First-principles data

Task: estimate the DFT-r2SCAN result for La6Pd9Au3Si2Sb10 (P1) (middle pair) (remark: doubtful: the reference from which the result counts may be unsound).
Answer: binding energy Eb of the defect pair (negative for attraction) -0.156 eV

Task: estimate the DFT-r2SCAN result for Ca4Y7PbO16 (Cm) (close pair).
Answer: binding energy Eb of the defect pair (negative for attraction) -0.737 eV

Task: estimate the PET-OMAD-S (machine-learned potential) result for K9Ba9Sb8Te (P1) (middle pair).
Answer: binding energy Eb of the defect pair (negative for attraction) 0.166 eV

Task: estimate the WC result for NbGa5Se9 (P1) (close pair) (remark: doubtful: it includes the strain energy of another functional's geometry).
Answer: binding energy Eb of the defect pair (negative for attraction) -1.609 eV

Task: estimate the DFT-HSE06 result for Li5PbNb2O8 (P2) (close pair) (remark: doubtful: it includes the strain energy of another functional's geometry).
Answer: binding energy Eb of the defect pair (negative for attraction) -1.959 eV

Task: estimate the PET-OMat-S (machine-learned potential) result for Y9ZrIn6 (P1) (far pair).
Answer: binding energy Eb of the defect pair (negative for attraction) 0.650 eV

Task: estimate the DFT-r2SCAN result for Nb6CS7 (P1) (close pair) (remark: doubtful: the reference from which the result counts may be unsound).
Answer: binding energy Eb of the defect pair (negative for attraction) -1.236 eV

Q: What does DFT-HSE06 give for Ti6O11Cl (Cm) (far pair) (remark: doubtful: it includes the strain energy of another functional's geometry)?
A: The binding energy Eb of the defect pair (negative for attraction) is 1.350 eV.

Q: What does DFT-HSE06 give for Hf4Ti4Al15Ga (P1) (middle pair) (remark: doubtful: it includes the strain energy of another functional's geometry)?
A: The binding energy Eb of the defect pair (negative for attraction) is 0.004 eV.

Task: estimate the r²SCAN+D3(BJ)-ATM+SOC result for Ta6GeSe11 (P-62m) (close pair) (remark: doubtful: it includes the strain energy of another functional's geometry).
Answer: binding energy Eb of the defect pair (negative for attraction) -0.421 eV

Task: estimate the r²SCAN+SOC result for Hf7TiZn2Ge2C4 (P3m1) (middle pair) (remark: doubtful: it includes the strain energy of another functional's geometry).
Answer: binding energy Eb of the defect pair (negative for attraction) 0.014 eV

Task: estimate the DFT-PBEsol result for Ba4BO7 (P1) (middle pair).
Answer: binding energy Eb of the defect pair (negative for attraction) -0.854 eV

Task: estimate the r²SCAN+rVV10 result for ZnIn5As5Sb (Fmm2) (middle pair) (remark: doubtful: the reference from which the result counts may be unsound).
Answer: binding energy Eb of the defect pair (negative for attraction) -0.043 eV

Task: estimate the vdW-DF2 result for Ta9Re2Si16 (P1) (far pair) (remark: doubtful: it includes the strain energy of another functional's geometry).
Answer: binding energy Eb of the defect pair (negative for attraction) -0.286 eV

Q: What does DFT-r2SCAN give for LaPd4Zn7Ga (Cm) (far pair) (remark: doubtful: the cell may not be fully relaxed)?
A: The binding energy Eb of the defect pair (negative for attraction) is 0.045 eV.

Q: What does DFT-r2SCAN give for Cs6Pt3CP5 (P1) (close pair)?
A: The binding energy Eb of the defect pair (negative for attraction) is -2.170 eV.

Task: estimate the TM result for Sb12Se2Te21 (P1) (close pair) (remark: doubtful: it includes the strain energy of another functional's geometry).
Answer: binding energy Eb of the defect pair (negative for attraction) -0.466 eV

Task: estimate the r²SCAN+rVV10 result for Cs6Na2Pb7Sb (Cm) (middle pair) (remark: doubtful).
Answer: binding energy Eb of the defect pair (negative for attraction) 0.023 eV

Task: estimate the HISS result for VAu7Cu8 (Fmmm) (close pair) (remark: doubtful: it includes the strain energy of another functional's geometry).
Answer: binding energy Eb of the defect pair (negative for attraction) 2.970 eV

Task: estimate the DFT-r2SCAN result for BaSr5TiO8 (Immm) (far pair).
Answer: binding energy Eb of the defect pair (negative for attraction) -0.060 eV

Task: estimate the r²SCAN-L result for Pt3Cu16Au2Zn3 (P1) (close pair) (remark: doubtful: it includes the strain energy of another functional's geometry).
Answer: binding energy Eb of the defect pair (negative for attraction) -0.017 eV

Q: What does DFT-HSE06 give for In7GeN6As2 (P1) (middle pair) (remark: doubtful: it includes the strain energy of another functional's geometry)?
A: The binding energy Eb of the defect pair (negative for attraction) is 0.198 eV.

Task: estimate the DFT (LDA) result for Zn8BS9 (Cm) (middle pair) (remark: doubtful: it includes the strain energy of another functional's geometry).
Answer: binding energy Eb of the defect pair (negative for attraction) -0.292 eV

Task: estimate the PET-OMat-S (machine-learned potential) result for Mn7RuN8 (P4/mmm) (far pair) (remark: not the ground state).
Answer: binding energy Eb of the defect pair (negative for attraction) 0.033 eV